DFT results

Within HSE12, Ni5PV (P4/mmm, tetragonal) is found to have a density of states N(E) averaged over approximately EF ± 0.4 eV of 0.210 states/eV per atom, a degree of spin polarisation around EF of 39.90 % and a maximum spin magnetic moment on a single atom of 1.687 μB. Within r²SCAN+SOC, CaIr2NbZn (F222, orthorhombic) is found to have a density of states N(E) averaged over approximately EF ± 0.4 eV of 0.497 states/eV per atom. A neutral La monovacancy (V(La)) (site 2 of 2) in La3ScY12 (P4/mmm, tetragonal) (32-atom supercell) was studied in HSEsol, where its density of states N(E) averaged over approximately EF ± 0.4 eV equals 1.371 states/eV per atom. A neutral O monovacancy (V(O)) (5-fold site) in Cr2O8Sr3 (R-3m, rhombohedral) (26-atom supercell) was studied in PBEsol, where its density of states N(E) averaged over approximately EF ± 0.4 eV equals 0.306 states/eV per atom, its degree of spin polarisation around EF equals 98.72 %, its total spin moment ms of the cell equals 6 μB and its maximum spin magnetic moment on a single atom equals 1.510 μB. In3Sc12Sn (P4/mmm, tetragonal) was studied in r²SCAN+rVV10 (remark: doubtful: the average over energy may be far from the value at the Fermi level itself, and can even change the other way), where its density of states N(E) averaged over approximately EF ± 0.4 eV equals 1.456 states/eV per atom. Within r2SCAN, a neutral Ag-on-Ca antisite in CaYAgCu (F-43m) (32-atom cell) is found to have a density of states N(E) averaged over approximately EF ± 0.4 eV of 0.681 states/eV per atom. Within TM, MoPt3 (P63/mmc, hexagonal) is found to have a density of states N(E) averaged over approximately EF ± 0.4 eV of 0.801 states/eV per atom. Within r2SCAN, a neutral Nb monovacancy (V(Nb)) in Mo2NbW (P4/mmm, tetragonal) (32-atom supercell) is found to have a density of states N(E) averaged over approximately EF ± 0.4 eV of 0.621 states/eV per atom.